We ran CCSD(T)//ωB97X-D3(BJ) on the gas-phase dissociation SnH2Ph → SnHPh + H (remark: not checked against measurements) and found that its bond dissociation energy at 0 K is 1.89 eV.

We ran PBE0-D3(BJ)//ωB97X-D3(BJ) on the gas-phase dissociation Be(OH)2 → Be(OH) + OH (remark: not checked against measurements) and found that its bond dissociation energy at 0 K is 5.67 eV.

We ran PBE0-D3(BJ)//ωB97X-D3(BJ) on the gas-phase dissociation AlMe(OSiH3) → Al(OSiH3) + CH3 (remark: not checked against measurements) and found that its bond dissociation energy at 0 K is 1.48 eV.

We ran B2GP-PLYP-D3(BJ)//ωB97X-D3(BJ) on cleavage of the SeOF–F bond in gas-phase SeOF$_{2}$ (remark: not checked against measurements) and found that its bond dissociation energy at 0 K is 3.66 eV.

We ran CCSD(T)//ωB97X-D3(BJ) on cleavage of the MoCl$_{3}$–Cl bond in gas-phase MoCl$_{4}$ (remark: not checked against measurements) and found that its bond dissociation energy at 0 K is 3.34 eV.

We ran r²SCAN-D4//ωB97X-D3(BJ) on the gas-phase dissociation CH2OMe → HCHO + CH3 (parent molecule: methoxymethyl radical) (remark: not checked against measurements) and found that its bond dissociation energy at 0 K is 0.40 eV.

When the gas-phase dissociation SnMe2F2 → SnMe2F + F is calculated with PBE0-D3(BJ)//ωB97X-D3(BJ) (remark: not checked against measurements), the bond dissociation energy at 0 K is 5.04 eV.

When cleavage of the BHF–F bond in gas-phase BHF$_{2}$ is calculated with PBE0-D3(BJ)//ωB97X-D3(BJ) (remark: not checked against measurements), the bond dissociation energy at 0 K is 7.23 eV.

When the gas-phase dissociation MoEtCl → MoCl + C2H5 is calculated with CCSD(T)//ωB97X-D3(BJ) (remark: not checked against measurements), the bond dissociation energy at 0 K is 2.56 eV.

We ran CCSD(T)//ωB97X-D3(BJ) on cleavage of the RuH$_{2}$–F bond in gas-phase RuH$_{2}$F (remark: not checked against measurements; a species has a lower, rearranged form) and found that its bond dissociation energy at 0 K is 4.16 eV.

We ran PBE0-D3(BJ)//ωB97X-D3(BJ) on the gas-phase dissociation dmae → (CH3)2NCH2CH2 + O (parent molecule: 2-dimethylaminoethoxyl radical) (remark: not checked against measurements) and found that its bond dissociation energy at 0 K is 4.09 eV.

When the gas-phase dissociation Si(nBu)F2 → SiF2 + nBu is calculated with B2GP-PLYP-D3(BJ)//ωB97X-D3(BJ) (remark: not checked against measurements), the bond dissociation energy at 0 K is 1.67 eV.